Computed values

Task: estimate the RPBE + transition-state theory with a kT/h prefactor result for a Ga dangling bond (backed by three N) near the interface of SiO2 on the polar faces of Al0.25Ga0.75N (0.6 Å into the Al0.25Ga0.75N from interface 1, the metal face, (0001), of Al0.25Ga0.75N against SiO2, total charge 0, reaction: Ga-H + H′2 → Ga-H′ + HH′) (remark: one path at one site in one model; more than one step, with one saddle converged; not checked against measurements).
Answer: base-10 logarithm of the zero-point-corrected forward rate in s⁻¹ at 125 °C 5.8, base-10 logarithm of the zero-point-corrected forward rate in s⁻¹ at 400 °C 8.9, log10 kr (s⁻¹, ZPE-corrected, T = 125 °C) 5.9 and log10 kr (s⁻¹, ZPE-corrected, T = 400 °C) 9.0

Q: What does r²SCAN+rVV10 give for the band of the Al-F stretch of F bonded to Al (the higher in wavenumber of 2 such; one mode per cell) on fluorinated α-Al2O3(1-102), with 8.2 terminal F and 8.2 bridging F per nm² (1.2 nm² cell) (remark: not checked against measurements)?
A: The IR band intensity per simulation cell (electric field along the surface normal) is 610 km/mol.

Q: What does ωB97X-D3(BJ) give for the gas-phase TS for protolytic formation of WO₂(OOH)Cl from WO₂Cl₂ and H₂O₂ with release of HCl (on the S = 0 spin surface)?
A: The length of the forming H–Cl bond is 1.48 Å and the H–Cl Mayer bond order (forming bond) is 0.60.

Q: What does RPBE + harmonic transition-state theory on rescaled rev-vdW-DF2 geometries and vibrations give for O migration toward the Sc-terminated (010) face of ScSi from below (axis convention c < a < b, Γ_O = 1.7 nm⁻², subsurface (0–2.15 Å) to surface, between the most stable sites) (remark: not checked against measurements; run without spin, though it may be magnetic)?
A: The base-10 logarithm of the rate constant in s⁻¹ at 200 °C is -0.2, the base-10 logarithm of the rate constant in s⁻¹ at 300 °C is 2.1 and the base-10 logarithm of the rate constant in s⁻¹ at 400 °C is 3.7.

Task: estimate the harmonic transition-state theory on RPBE//rev-vdW-DF2 result for Al(CH₃)₃(ads) → Al(CH₃)₂(ads) + CH₃(ads) on the Al-terminated (110) surface of Al₃Ti at a N(CH₃)₂ precoverage of 3.6 nm⁻² (supercell area of 1.4 nm²) (remark: the layer rearranges into a higher form than its reference, and a lower one may exist; the barrier may be far too high, as the top wasn't joined to the reactant; no saddle, as the path falls straight to the products; further bonds break past the saddle).
Answer: decadic logarithm of the reactive sticking coefficient at 300 °C in the absence of blocking by the layer -23.7

Task: estimate the r2SCAN result for a vacant titanium site in anatase TiO₂ [I4₁/amd] (spin state with total moment 2 μB for defect charge 0 and 1 μB for defect charge -1, metastable form of the defect at charge -1) (remark: one charge is never the lowest (negative U); from an extrapolated curve; such values missed their lab check).
Answer: E_rel (q = -1, from the q = 0 geometry) 1.44 eV and S (q = -1, from the q = 0 geometry) 37

Q: What does r2SCAN give for an O atom (bonded to 1 In and 2 Ga; 3.44 Å from the defect) at interstitial H (charge +1; as a hydroxyl; nearest metals Ga at 2.3 Å, Ga at 2.7 Å, In at 2.7 Å, Ga at 2.8 Å and Ga at 2.9 Å) in In-Ga-O in the amorphous phase (In:Ga at. ratio 1:2) (remark: not checked against measurements; a learned potential made the glass; includes a lasting rearrangement of the glass; without the cell's charged background, about 0.2 eV higher per unit of positive charge; with the core hole its sign may differ)?
A: The O 1s binding energy shift without final-state effects, relative to the O average in the defect-free film is 0.45 eV and the O 1s binding energy shift in the initial-state approximation, relative to the same atom without the defect is 0.01 eV.

Q: What does r²SCAN+rVV10//rev-vdW-DF2 give for cleavage of SiH₃Cl* into SiH₃* and Cl* on CsCl-structured RuSi(110) with Ru/Si termination and 12.3 preadsorbed F per nm² (supercell area of 0.97 nm²) (remark: the same calculation in rev-vdW-DF2 missed its lab check on clean surfaces' barriers; the layer has a lower arrangement that the search missed; the barrier may be far too high, as the path may not begin at the reactant's lowest pose; the surface itself rearranges; counts from the reactant's rearranged layer; the top may be too high, as its layer is in a higher form than the reactant's; may include a further rebuilding of the surface; only an estimate, as no saddle converged; it binds differently on the clean surface)?
A: The transition-state destabilization relative to the clean surface, both energies referenced to the gas (positive = less stable) is 2.04 eV.